We ran LDA on the (100) face of tetragonal bismuth oxyselenide [I4/mmm, tetragonal] (5.8 Å film) and found that its surface energy γ is 0.99 J m⁻². We ran PET-MAD-S 1.6 (machine-learned potential) on the (11-20) face of rhombohedral Zn2STe [R3m, rhombohedral] (4.0 Å film) and found that its surface energy γ is 0.26 J m⁻².